monoclinic MoTaTi (space group C2/m) | DFT (r2SCAN) | Ti 3d projected DOS at the Fermi level (states/eV per Ti atom) 1.17 | Ta 5d projected DOS at the Fermi level (states/eV per Ta atom) 0.66 | Mo 4d projected DOS at the Fermi level (states/eV per Mo atom) 0.45
tetragonal GaO₄V₂ (space group I4₁/amd) | r2SCAN+U | Ga 4s projected DOS at the Fermi level (states/eV per Ga atom) 0.005 | Ga 4p projected DOS at the Fermi level (states/eV per Ga atom) 0.009 | V 3d projected DOS at the Fermi level (states/eV per V atom) 0.39 | O 2p projected DOS at the Fermi level (states/eV per O atom) 0.028
monoclinic InLa₆Sb₂Te₃ (space group C2/m) | r2SCAN+rVV10 | Te 5s projected DOS at the Fermi level (states/eV per Te atom) 0.003 | Te 5p projected DOS at the Fermi level (states/eV per Te atom) 0.058
cubic CRh₆Zr₂ (space group Fm3̄m) | DFT (r2SCAN) | Zr 4d projected DOS at the Fermi level (states/eV per Zr atom) 0.10 | Rh 4d projected DOS at the Fermi level (states/eV per Rh atom) 0.99 | C 2p projected DOS at the Fermi level (states/eV per C atom) 0.090
trigonal IrRh₂Sc₃ (space group P3̄m1) | DFT (r2SCAN) | Sc 3d projected DOS at the Fermi level (states/eV per Sc atom) 0.17 | Rh 4d projected DOS at the Fermi level (states/eV per Rh atom) 0.33 | Ir 5d projected DOS at the Fermi level (states/eV per Ir atom) 0.17
BaNiAs (space group P213) | DFT (r2SCAN) | Ba 5d projected DOS at the Fermi level (states/eV per Ba atom) 0.25 | Ni 3d projected DOS at the Fermi level (states/eV per Ni atom) 0.61 | As 4s projected DOS at the Fermi level (states/eV per As atom) 0.016 | As 4p projected DOS at the Fermi level (states/eV per As atom) 0.38
tetragonal HfIr₂Ru (space group P4/mmm) | DFT (r2SCAN) | Hf 5d projected DOS at the Fermi level (states/eV per Hf atom) 0.57 | Ru 4d projected DOS at the Fermi level (states/eV per Ru atom) 1.37 | Ir 5d projected DOS at the Fermi level (states/eV per Ir atom) 0.80
orthorhombic InLaY₂ (space group Immm) | DFT (r2SCAN) | La 5d projected DOS at the Fermi level (states/eV per La atom) 1.24 | La 4f projected DOS at the Fermi level (states/eV per La atom) 0.12 | Y 4d projected DOS at the Fermi level (states/eV per Y atom) 1.11 | In 5s projected DOS at the Fermi level (states/eV per In atom) 0.011 | In 5p projected DOS at the Fermi level (states/eV per In atom) 0.50
hexagonal Mn₆Si₆Ti (space group P6/mmm) | DFT (r2SCAN) | Ti 3d projected DOS at the Fermi level (states/eV per Ti atom) 1.01 | Mn 3d projected DOS at the Fermi level (states/eV per Mn atom) 0.35 | Si 3p projected DOS at the Fermi level (states/eV per Si atom) 0.084
NiTa8C4S8 (space group R-3m) | DFT (r2SCAN) | Ni 3d projected DOS at the Fermi level (states/eV per Ni atom) 0.33 | Ta 5d projected DOS at the Fermi level (states/eV per Ta atom) 0.34 | C 2p projected DOS at the Fermi level (states/eV per C atom) 0.065 | S 3p projected DOS at the Fermi level (states/eV per S atom) 0.12
orthorhombic GeSiY (space group Cmcm) | DFT (r2SCAN) | Y 4d projected DOS at the Fermi level (states/eV per Y atom) 0.53 | Ge 4s projected DOS at the Fermi level (states/eV per Ge atom) 0.033 | Ge 4p projected DOS at the Fermi level (states/eV per Ge atom) 0.43 | Si 3p projected DOS at the Fermi level (states/eV per Si atom) 0.21
tetragonal AlHf₈ (space group I4/mmm) | DFT (r2SCAN) | Hf 5d projected DOS at the Fermi level (states/eV per Hf atom) 0.79 | Al 3p projected DOS at the Fermi level (states/eV per Al atom) 0.24
Y3Pt12Zn (space group P4/mmm) | DFT (r2SCAN) | Y 4d projected DOS at the Fermi level (states/eV per Y atom) 0.26 | Pt 5d projected DOS at the Fermi level (states/eV per Pt atom) 0.81 | Zn 3d projected DOS at the Fermi level (states/eV per Zn atom) 0.010
monoclinic AgBa₅Ir (space group C2/c) | DFT (r2SCAN) | Ba 5d projected DOS at the Fermi level (states/eV per Ba atom) 0.60 | Ir 5d projected DOS at the Fermi level (states/eV per Ir atom) 0.077 | Ag 4d projected DOS at the Fermi level (states/eV per Ag atom) 0.012
Ti6Sn5 (space group P63/mmc) | DFT (r2SCAN) | Ti 3d projected DOS at the Fermi level (states/eV per Ti atom) 0.99 | Sn 5s projected DOS at the Fermi level (states/eV per Sn atom) 0.008 | Sn 5p projected DOS at the Fermi level (states/eV per Sn atom) 0.16
orthorhombic NP₂V₅ (space group Pbam) | DFT (r2SCAN) | V 3d projected DOS at the Fermi level (states/eV per V atom) 0.71 | P 3p projected DOS at the Fermi level (states/eV per P atom) 0.040 | N 2p projected DOS at the Fermi level (states/eV per N atom) 0.083
orthorhombic NiPdZr₂ (space group Amm2) | DFT (r2SCAN) | Zr 4d projected DOS at the Fermi level (states/eV per Zr atom) 0.67 | Ni 3d projected DOS at the Fermi level (states/eV per Ni atom) 0.23 | Pd 4d projected DOS at the Fermi level (states/eV per Pd atom) 0.095
Pt2In2Ga (space group Immm) | DFT (r2SCAN) | Pt 5d projected DOS at the Fermi level (states/eV per Pt atom) 0.20 | In 5s projected DOS at the Fermi level (states/eV per In atom) 0.071 | In 5p projected DOS at the Fermi level (states/eV per In atom) 0.23 | Ga 4s projected DOS at the Fermi level (states/eV per Ga atom) 0.064 | Ga 4p projected DOS at the Fermi level (states/eV per Ga atom) 0.20
tetragonal Fe2B (space group I4/mcm) | DFT (r2SCAN) | Fe 3d projected DOS at the Fermi level (states/eV per Fe atom) 0.65 | B 2p projected DOS at the Fermi level (states/eV per B atom) 0.11
orthorhombic Al₄Au₂Ca (space group Pnma) | DFT (r2SCAN) | Ca 3d projected DOS at the Fermi level (states/eV per Ca atom) 0.30 | Au 5d projected DOS at the Fermi level (states/eV per Au atom) 0.055 | Al 3p projected DOS at the Fermi level (states/eV per Al atom) 0.28
AgTe2S4 (space group C2/m) | r2SCAN+rVV10 | Ag 4d projected DOS at the Fermi level (states/eV per Ag atom) 0.008 | Te 5s projected DOS at the Fermi level (states/eV per Te atom) 0.004 | Te 5p projected DOS at the Fermi level (states/eV per Te atom) 0.049 | S 3p projected DOS at the Fermi level (states/eV per S atom) 0.023
tetragonal BaCu₈Zn₄ (space group I4/mmm) | DFT (r2SCAN) | Ba 5d projected DOS at the Fermi level (states/eV per Ba atom) 1.13 | Cu 3d projected DOS at the Fermi level (states/eV per Cu atom) 0.11 | Zn 3d projected DOS at the Fermi level (states/eV per Zn atom) 0.013
rhombohedral C₅Ti₄W (space group R3̄m) | DFT (r2SCAN) | Ti 3d projected DOS at the Fermi level (states/eV per Ti atom) 0.21 | W 5d projected DOS at the Fermi level (states/eV per W atom) 0.43 | C 2p projected DOS at the Fermi level (states/eV per C atom) 0.12
monoclinic ScTe₃ (space group P2₁/m) | r2SCAN+rVV10 | Sc 3d projected DOS at the Fermi level (states/eV per Sc atom) 0.26 | Te 5s projected DOS at the Fermi level (states/eV per Te atom) 0.004 | Te 5p projected DOS at the Fermi level (states/eV per Te atom) 0.29